DFT results

1. theta-Al₂O₃, Hᵢ defect, charge 0, spin 1/2, about Cs symmetry, nucleus: O with 1 H at 1.52 Å and 3 Al at 1.78 to 1.92 Å, 1.52 Å from the atom with the most spin: HSE06 (remark: this charge is never the stable one) ¹⁷O isotropic hyperfine coupling constant -137 MHz, anisotropic ¹⁷O hyperfine coupling constant b (A∥ = a + 2b) -31.7 MHz, electric quadrupole interaction constant eQV_zz/h of O-17 -0.55 MHz, η 0.51, Voronoi spin population of the atom 0.191 electrons, l = 0 projected spin population in the atom's PAW sphere 0.016 electrons
2. orthorhombic CaNiGe₂ in Cmcm, r2SCAN structure, axes c < a < b: r²SCAN ρ₀λ product along a (constant mean free path approximation) 13.6 ×10⁻¹⁶ Ω m², resistivity–mean free path product for transport along b, constant-λ approximation 19.2 ×10⁻¹⁶ Ω m², ρλ along the c axis at constant λ 10.4 ×10⁻¹⁶ Ω m², product of bulk resistivity and electron mean free path ρ0λ (constant λ, conductivity averaged over directions) 13.5 ×10⁻¹⁶ Ω m²
3. β-Si3N4 in P63/m, interstitial N, net spin 1 μB at charge 0 and 0 μB at charge -1, in a metastable form at charge -1: HSE06 configuration-coordinate difference ΔQ between the q = 0 and q = -1 equilibrium geometries 1.10 amu^½ Å, maximum atomic displacement between charge states 0 and -1 0.14 Å
4. amorphous InGaZnO₄ with a low mass density of 4.75 g cm⁻³, O atom (bonded to 1 In and 2 Zn; 2.98 Å from the defect) at interstitial H (charge +1; as a hydroxyl; nearest metals Zn at 2.4 Å, Ga at 2.5 Å, Zn at 2.7 Å, Zn at 3.3 Å and Zn at 3.3 Å): LAK on r2SCAN geometries (remark: such values missed their lab check; a learned potential made the glass; includes a lasting rearrangement of the glass) ¹⁷O NMR quadrupolar coupling parameter C_Q 5.23 MHz
5. amorphous In-Ga oxide (In:Ga = 1:1), Ga atom (bonded to 4 O; 3.47 Å from the defect) at interstitial H (charge +1; as a hydroxyl; nearest metals In at 2.7 Å, In at 2.7 Å, In at 2.9 Å, Ga at 2.9 Å and In at 3.0 Å): r²SCAN (remark: not checked against measurements; a learned potential made the glass; without the cell's charged background, about 0.2 eV higher per unit of positive charge; with the core hole its sign may differ) Ga 1s binding energy shift in the initial-state approximation, relative to the Ga mean in the pristine film -0.01 eV, ΔEB(Ga 1s, initial state) with respect to the same site in the defect-free cell 0.00 eV
6. amorphous SiO_x network with stoichiometry x = 1.5 (represented by Si₄₄O₆₆), reaction Si-O + H2O → Si-OH + H-O of one molecule with one Si-O bond, at one 1.64 Å bond picked for a low transition state, with the attacked Si bonded to 3 O and 1 Si, and the leaving O to 2 Si at an angle of 141° to the bond: rev-vdW-DF2 on r2SCAN+rVV10 geometries (remark: the same calculation in r2SCAN+rVV10 missed its lab check on reaction energies; the glass is a bond-switching model) energy of the product minus that of the free molecule plus the empty glass -0.09 eV
7. CH2C(O)CHC(CH2)O adsorbed on Rh(111): RPBE//rev-vdW-DF2 (remark: the same calculation in rev-vdW-DF2 missed its lab check) formation energy referenced to gas-phase CH₄, H₂O and H₂ 7.13 eV
8. cubic InP in F-43m, V_In at an undissociated perfect screw dislocation, Burgers vector 1/2⟨110⟩, line along ⟨110⟩, core structure: glide set, reconstructed with a double period, one defect per 16.7 Å of line: r²SCAN (remark: not checked against measurements; a neighbour fills the vacancy at the core or in the bulk) Fermi level above the bulk VBM at which the defect at the core changes between charge states +1 and -1 0.63 eV, ε(+3/+1) − E_VBM in the bulk 0.07 eV, ε(+1/-3) − E_VBM in the bulk 0.80 eV